{"formula": "single Zn atom adsorbed at a close-packed step of Ta(110)", "xc": "transition-state theory on RPBE with PBEsol's prefactor", "remark": "the same calculation in r2SCAN+rVV10 missed its lab check on barriers; only a scale, as the barrier is under 3 kT", "rate per path of hopping on the terrace (400 °C) [s⁻¹]": 1.1e+11}
{"formula": "amorphous In-Ga-Zn-O (In:Ga:Zn = 4:1:1)", "case": "In atom (bonded to 6 O; 2.95 Å from the defect) at an O vacancy holding one H (charge -1; as H on metal; the missing O was bonded to 4 In; nearest metals In at 1.6 Å, In at 2.0 Å, In at 2.3 Å, In at 2.7 Å and In at 3.8 Å)", "xc": "r²SCAN", "remark": "not checked against measurements; a learned potential made the glass; it may ionize in a larger cell; metals trap two of the electrons, and in HSE06 such forms are almost never as stable as charge +1; without the cell's charged background, about 0.2 eV higher per unit of positive charge; with the core hole its sign may differ", "initial-state In 1s binding-energy shift (relative to its element's mean in the defect-free film) [eV]": -0.27, "initial-state In 1s binding-energy shift (relative to the same atom without the defect) [eV]": 0.01}
{"formula": "Ir(acac)3 adsorbed on Ir(211) precovered with 5.5 NH per nm²", "case": "1.82 nm² cell, acac: acetylacetonate", "xc": "rev-vdW-DF2", "remark": "the layer rearranges into a higher form than its reference, and a lower one may exist; the search may have missed a lower arrangement of the layer", "net Bader charge on the adsorbate [e]": -0.22, "work function change on adsorption [eV]": -0.67, "highest harmonic wavenumber of the adsorbate [cm-1]": 3109}
{"formula": "polar orthorhombic (Pca21) Hf0.25Zr0.75O2 with Y on 12.5% of the cation sites and compensating vacancies on 3.12% of the O sites", "case": "fully relaxed, single Zr21Hf7Y4O62 SQS", "xc": "r2SCAN+rVV10", "remark": "a more distorted form of the stress-free polar phase is lower", "effective coordination number of Y": 6.5}
{"formula": "Ga3AlP4", "sg": "P-43m, cubic", "case": "Pt_Ga center, atomically ordered alloy, each species in equilibrium with its pure elemental phase", "xc": "r2SCAN with HSE06 band edges", "remark": "not checked against measurements", "formation energy with Fermi level in mid gap [eV]": 1.94, "most stable charge with Fermi level in mid gap [e]": 0.00}
{"formula": "thermal ALD of Pt on Pt(111) from Pt(CH3)2(cod), then HI, then H2", "case": "doses: 10 Pa for 2 s then 100 Pa for 10 s then 100 Pa for 10 s, with 5 s purges, cod: 1,5-cyclooctadiene", "xc": "a mean-field microkinetic model on optB88-vdW//rev-vdW-DF2 (worse than guessing on published processes)", "remark": "this model missed its lab check; the precursor already loosens a ligand as it lands; the model has no sink for the precursor's carbon, so any that stays limits growth; self-limited growth, with solid C favoured", "net Pt growth per cycle (400 °C) [atoms/nm²]": 0.61}
{"formula": "metathesis reaction TaI5 + SiH(CH3)3 → TaHI4 + SiI(CH3)3 in the gas phase", "xc": "PBE0-D3(BJ)//ωB97X-D3(BJ)", "remark": "not checked against measurements", "activation enthalpy at 298 K (from separated reactants, singlet path) [kJ/mol]": 30.2}
{"formula": "gallium nitride", "case": "Fe_Ga-Sc_Ga complex, charge 0, spin 5/2, about C1 symmetry, nucleus: Ga with 4 N at 1.93 to 1.96 Å, 3.24 Å from the atom with the most spin", "xc": "r2SCAN on HSE06 geometries", "remark": "the isotropic part lacks core polarization; in a test radical the isotropic part was over 25% off the all-electron value", "isotropic ⁶⁹Ga hyperfine coupling a [MHz]": 8.84, "axial ⁶⁹Ga hyperfine coupling b (A∥ = a + 2b) [MHz]": 1.05}
{"formula": "an O vacancy near the interface of amorphous HfO2 on monolayer WS2", "case": "3.2 Å into the amorphous HfO2 from interface 1, total charge 0, reaction: among the atoms of the O vacancy + H2, a step that breaks Hf-H and forms Hf-H", "xc": "r2SCAN+rVV10", "remark": "one path at one site in one model; the start was held apart, and is no minimum; not checked against measurements", "energy of the initial state relative to the neutral site alone and H2 in the gas [eV]": -0.42}
{"formula": "amorphous In-Ga-Zn oxide (In:Ga:Zn = 5:1:6)", "case": "In atom (neighbours O at 2.13, 2.15, 2.15, 2.19 and 2.21 Å; nearest metal In at 3.29 Å; 5.07 Å from the defect) at an O vacancy holding one H (charge 0; as H on metal; the missing O was bonded to 1 In, 1 Ga and 1 Zn; nearest metals Ga at 2.0 Å, In at 2.1 Å, Zn at 2.5 Å, Zn at 3.3 Å and Zn at 3.7 Å)", "xc": "LAK on r2SCAN geometries", "remark": "not checked against measurements; a learned potential made the glass; it may ionize in a larger cell; the isotropic part lacks core polarization; this form is never the stable one in HSE06", "isotropic ¹¹⁵In hyperfine coupling [MHz]": 55.1, "principal ¹¹⁵In hyperfine value (smallest in size) [MHz]": 53.6, "principal ¹¹⁵In hyperfine value (middle in size) [MHz]": 53.7, "principal ¹¹⁵In hyperfine value (largest in size) [MHz]": 58.1}
{"formula": "bare germanium (001) wafer surface, 2×1 reconstructed", "case": "reaction SbH3(g) → SbH2* + H* (dissociative adsorption; SbH2 goes to the Ge atom and H to the Sn atom) at the two atoms of one dimer (bare Ge and bare Sn), surface supercell of 2.56 nm²", "xc": "r2SCAN+rVV10", "remark": "this method missed its lab check on barriers; a barrierless path may exist; a lower path may exist", "activation barrier (from the adsorbed state) [eV]": 0.76, "transition-state energy (relative to the separated reactants) [eV]": -0.12, "reverse barrier [eV]": 1.49}
{"formula": "ferroelectric orthorhombic hafnium oxide", "case": "N_O-Ta_Hf complex, charge state +2, 3-fold coordinated O site, C1 symmetry", "xc": "RPBE at r2SCAN's lattice", "bond length N-O (at the defect) [Å]": 1.561}
{"formula": "anatase TiO2 with 1 Gd for Ti and 1 interstitial H in 16 formula units", "case": "lowest arrangement found, stress-free, space group Pm, the ideal anatase cell's axes a ≤ b", "xc": "GGA-PBEsol", "remark": "not checked against measurements", "lattice constant a [Å]": 3.788, "lattice constant b [Å]": 3.798, "lattice constant c [Å]": 9.772, "volume per formula unit [Å³]": 35.14, "largest deviation of a cell angle from 90° [degrees]": 0.5}
{"formula": "(0001) surface of β-Si3N4 with NH2 and NH coverages of 6.0 and 6.0 nm⁻²", "case": "C atom (in a molecule with no bond to the surface; bonded to 2 H, N and C; one of 4 alike) of intact adsorbed SiH2(NEt2)2, coverage = 0.67/nm2", "xc": "HSE06 ΔSCF on r2SCAN+rVV10 geometries", "remark": "not checked against measurements", "core-level C 1s binding-energy shift (relative to C bonded to 2 H, N and C in gaseous SiH2(NEt2)2) [eV]": -1.13}
{"formula": "P-3m1 hexagonal La2O3 (0001) film, free-standing, 4 cation layers", "case": "indexed with a = 3.9 Å, b = 3.9 Å, c = 6.1 Å, (2×2) slab, each surface with 1 adsorbed NH3 per 53 Å²", "xc": "HSE06 on r2SCAN+rVV10 geometries", "remark": "not checked against measurements; sensitive to the arrangement of H; the k-mesh can miss a band edge", "electron affinity (from the bulk band edge, mean of both faces) [eV]": -0.21}
{"formula": "AlI3 adsorbed on Al/Rh-terminated RhAl(110) precovered with 5.9 Cl per nm²", "case": "1.01 nm² cell", "xc": "rev-vdW-DF2", "remark": "an adsorbate has partly split; a ligand has nearly left the adsorbed molecule", "net Bader charge on the adsorbate [e]": 0.81, "work function change on adsorption [eV]": 0.03, "highest harmonic wavenumber of the adsorbate [cm-1]": 360}
{"formula": "cleavage of adsorbed CH3OH to adsorbed CH2OH plus adsorbed H on Mo(110) precovered to 1.1 PhMe per nm²", "case": "A = 1.75 nm²", "xc": "harmonic transition-state theory on r2SCAN+rVV10//rev-vdW-DF2", "remark": "the same calculation in rev-vdW-DF2 missed its lab check on clean surfaces' barriers; any barrier to entering the layer is left out", "log10 of the reaction probability per collision from the gas (300 °C, if the layer doesn't block it)": -1.9}
{"formula": "zinc-blende BP", "sg": "F-43m", "case": "K on B's site", "xc": "r²SCAN", "distance from the K atom to its nearest neighbour, P (charge 0) [Å]": 2.36, "displacement of the K atom from the lattice site (charge 0) [Å]": 0.89}
{"formula": "Mo5Si3", "sg": "I4/mcm", "case": "W5Si3-type structure, in shear on (110) along [001], other stresses relaxed", "xc": "r²SCAN", "strain normal to the plane (at 1.4% shear strain) [%]": 0.0, "strain normal to the plane (at 3.5% shear strain) [%]": 0.1, "strain normal to the plane (at 7% shear strain) [%]": 0.3, "strain normal to the plane (at 10.5% shear strain) [%]": 0.6, "strain normal to the plane (at 14% shear strain) [%]": 1.0, "strain normal to the plane (at 17.5% shear strain) [%]": 1.6}
{"formula": "amorphous In-Zn-O with In:Zn = 1:1", "case": "sample 5, generated by quenching, no defect introduced", "xc": "LAK ΔSCF on r2SCAN geometries", "remark": "such values missed their lab check; a learned potential made the glass", "change in the mean binding-energy difference O 1s less In 3d (relative to crystalline In2O3) [eV]": -0.08, "change in the mean binding-energy difference O 1s less Zn 2p (relative to crystalline ZnO) [eV]": -0.53}
{"formula": "one manganese atom on free-standing graphene with a six-atom hole (one ring) whose 6 rim atoms each carry one hydrogen atom", "xc": "RPBE on r2SCAN+rVV10 geometries", "remark": "the same calculation in r2SCAN+rVV10 missed its lab check; the highest hop lies on one face, not in the crossing", "energy relative to the free atom (at the transition state for passing through) [eV]": 1.18, "energy relative to an adatom on the pristine sheet (at the transition state for passing through) [eV]": 0.94}
{"formula": "the second transition state in the aqueous oxidation of the Si-Si bond of SiH(OH)-SiH2 in the ring SiH(OH)(SiH2)5 (a cluster model of amorphous silicon) by H2O2", "case": "3 further explicit waters, etchant at 1 mol/L, multistep oxidation; at this point: Si-O forms, Si-Si breaks, O-O breaks and 2 H transfers", "xc": "B3LYP-D4/C-PCM", "Si-Si distance (bond to the leaving group) [Å]": 2.468, "magnitude of the imaginary frequency [cm-1]": 267}
{"formula": "Ta5N6", "sg": "P63/mcm, hexagonal", "case": "migration of the oxygen interstitial, slowest diffusion direction, parallel to the (001) plane", "xc": "PBEsol + harmonic transition-state theory on rescaled r2SCAN geometries and vibrations", "remark": "not checked against measurements; the real crystal is probably full of vacancies, unlike this ideal one; a lower path may have been missed; most of the impurity would be trapped at vacancies, so a measured diffusivity would be lower", "log10 of the diffusivity in m²/s (100 °C)": -39.8, "log10 of the diffusivity in m²/s (400 °C)": -24.8, "log10 of the diffusivity in m²/s (800 °C)": -17.8, "activation energy of diffusion (Arrhenius slope at 400 °C) [eV]": 2.50, "log10 of the diffusion prefactor D0 in m²/s (400 °C)": -6.1}
{"formula": "indium phosphide", "case": "Ge_P center, μ_tot(q = 0) = 1 μB, μ_tot(q = -1) = 0 μB", "xc": "DD-r2SCAN + one-dimensional multiphonon theory with HSE06 coupling", "remark": "from an extrapolated curve; near or past the s-wave limit, so it only shows fast capture; such values missed their lab check badly, and real capture can be far faster", "direct multiphonon capture cross-section at 300 K (hole capture at charge -1) [cm²]": 1.4e-13}